Simulation summary

According to r²SCAN, a neutral O vacancy (site 2 of 4) in ZnV2O4 (R3m) (28-atom cell, from the pure elements) has a formation energy of 6.07 eV.

According to AM05, a neutral O vacancy (next to 1 Si) in ordered Sn0.25Ge0.25Si0.5O2 (P-4) (24-atom cell, from the pure elements) (remark: doubtful: it includes the strain energy of another functional's geometry) has a formation energy of 3.21 eV.

According to r²SCAN, a neutral S interstitial in CuHgSI (Pna21) (32-atom cell, from the pure elements) has a formation energy of 1.15 eV.

According to HSE06+D3(BJ), a neutral Se-on-Ta antisite defect (site 3 of 3) in MoS7SeTa3 (R3m) (36-atom cell, from the pure elements) (remark: doubtful: it includes the strain energy of another functional's geometry) has a formation energy of 4.66 eV.

According to HSE06, a neutral H interstitial in MoNiB2 (P21/m) (32-atom cell, from the pure elements) (remark: doubtful: it includes the strain energy of another functional's geometry) has a formation energy of 1.11 eV.

At the LDA level, a neutral Se-on-Pb antisite defect in MgPbSSe (P-6m2) (32-atom cell, from the pure elements) (remark: doubtful: it includes the strain energy of another functional's geometry) shows a formation energy of 2.01 eV.

At the r²SCAN level, a neutral Al interstitial in Al2CoCu3Hf2 (P3m1) (32-atom cell, from the pure elements) shows a formation energy of 0.33 eV.

At the MACE-MPA-0 (machine-learned potential) level, a neutral Mo vacancy in Co3IrMoNi3 (P-4m2) (32-atom cell, from the pure elements) shows a formation energy of 1.81 eV.

At the rev-vdW-DF2 level, a neutral Mg vacancy (next to 3 Ir, 7 Mg and 4 Pd) in Mg6IrPd2 (P-3m1) (36-atom cell, from the pure elements) (remark: doubtful: it includes the strain energy of another functional's geometry) shows a formation energy of -0.13 eV.

According to PBEsol, a neutral Ca vacancy in CaYZn4 (Immm) (24-atom cell, from the pure elements) has a formation energy of 2.65 eV.

At the AM05 level, a neutral Y vacancy in InSe3Y (R3c) (30-atom cell, from the pure elements) (remark: doubtful: it includes the strain energy of another functional's geometry) shows a formation energy of 6.27 eV.

At the r²SCAN level, a neutral Mg-on-Ir antisite defect (14-fold site) in AsB2Ir5Mg2 (P4/mbm) (40-atom cell, from the pure elements) shows a formation energy of 0.84 eV.

According to rVV10, a neutral Te vacancy (site 3 of 4) in Hf3SSeTe4 (P3m1) (36-atom cell, from the pure elements) has a formation energy of 3.08 eV.

According to r²SCAN, a neutral Cu-on-Nb antisite (next to 10 Co, 2 Cu, 3 Nb and 1 Ta) in TaNb3Co6Cu2 (Cm) (36-atom cell, from the pure elements) has a formation energy of 0.37 eV.

At the LAK level, a neutral Si-on-Ge antisite defect (site 1 of 3) in ordered Ge1.5SnSi0.5N4 (Pm) (28-atom cell, from the pure elements) (remark: doubtful: it includes the strain energy of another functional's geometry) shows a formation energy of -2.89 eV.

According to r²SCAN, a neutral O vacancy (site 2 of 4) in ordered LaTa0.5Nb0.5O4 (C2) (24-atom cell, from the pure elements) has a formation energy of 6.15 eV.

According to PBEsol, a neutral Si-on-Rh antisite in ScRhCuSi2 (I-4m2) (25-atom cell, from the pure elements) has a formation energy of 1.72 eV.

According to LDA, a neutral Se vacancy (site 2 of 2) in lithium aluminum selenide (LiAlSe2) (Pna21) (32-atom cell, from the pure elements) (remark: doubtful: it includes the strain energy of another functional's geometry) has a formation energy of 3.33 eV.

At the HSE06 level, a neutral N vacancy (site 1 of 3) in N6TiZr5 (P-3m1) (36-atom cell, from the pure elements) (remark: doubtful: it includes the strain energy of another functional's geometry) shows a formation energy of 3.24 eV.

At the rMS-RPBEl level, a neutral In-on-Cu antisite defect in AgCu4In (F-43m) (24-atom cell, from the pure elements) (remark: doubtful: it includes the strain energy of another functional's geometry) shows a formation energy of 0.34 eV.

According to HSE06, a neutral Te-on-Sb antisite defect in Bi2Sb2Te3 (R-3m) (28-atom cell, from the pure elements) (remark: doubtful: it includes the strain energy of another functional's geometry) has a formation energy of 1.16 eV.

According to optB88-vdW, a neutral Ge interstitial in Ge2IrMgSr (I-4m2) (25-atom cell, from the pure elements) (remark: doubtful: it includes the strain energy of another functional's geometry) has a formation energy of 2.11 eV.

According to SG4, a neutral S vacancy (site 5 of 6) in Cd2S6SeZn5 (R3m) (42-atom cell, from the pure elements) has a formation energy of 3.03 eV.

According to optB86b-vdW, a neutral Se vacancy (site 1 of 4) in ordered PtS0.75SeTe0.25 (Cm) (24-atom cell, from the pure elements) (remark: doubtful: it includes the strain energy of another functional's geometry) has a formation energy of 1.40 eV.

According to PET-OMat-S (machine-learned potential), a neutral Ta vacancy (next to 8 W) in ordered TaW0.75Mo0.25 (Pmmm) (32-atom cell, from the pure elements) has a formation energy of 4.84 eV.

At the r²SCAN level, a neutral Co vacancy in cobalt indate (CoIn2O4) (Fd-3m) (28-atom cell, from the pure elements) shows a formation energy of 3.78 eV.

At the SevenNet-l3i5 (machine-learned potential) level, a neutral La vacancy (next to 3 Ge and 3 Te) in ordered La3GeTe1.5S0.5 (P-1) (36-atom cell, from the pure elements) shows a formation energy of 3.28 eV.

According to r²SCAN, a neutral La-on-Ca antisite defect in CaFe2LaO6 (R32) (40-atom cell, from the pure elements) (remark: doubtful) has a formation energy of -2.07 eV.

According to r²SCAN+SOC, a neutral K interstitial in BaKO6Ta2 (Fm-3m) (30-atom cell, from the pure elements) (remark: doubtful: it includes the strain energy of another functional's geometry) has a formation energy of 6.18 eV.

At the r²SCAN level, a neutral Ge interstitial in CGeSi8 (Imm2) (50-atom cell, from the pure elements) (remark: doubtful: a reported test of magnetic order or of stability may not show what is said of it) shows a formation energy of -0.96 eV.

At the r²SCAN level, a neutral vanadium vacancy in Ir7V (Fm-3m) (32-atom cell, Ir-rich) (remark: doubtful) shows a formation energy of 0.99 eV.

At the r²SCAN level, a neutral O vacancy (6-fold site) in tetragonal NbO3Sr (40-atom cell, from the pure elements) shows a formation energy of 6.47 eV.